Computed values

Crystal  Space group  Theory  Result
hexagonal BaSr4Al5Sn  P-6m2  r²SCAN  electrons per atom (filled shells, Ba 5p) 6.0; band centre from the Fermi level (filled shells, Ba 5p) -13.53 eV; electrons per atom (filled shells, Al 3p) 2.6; band centre from the Fermi level (filled shells, Al 3p) -2.25 eV; electrons per atom (filled shells, Sn 5s) 1.7; band centre from the Fermi level (filled shells, Sn 5s) -6.46 eV
rhombohedral LaCuGaAl  R3m  r²SCAN  reflectance (450 nm) 44 %; reflectance (550 nm) 47 %; reflectance (633 nm) 49 %; reflectance (650 nm) 48 %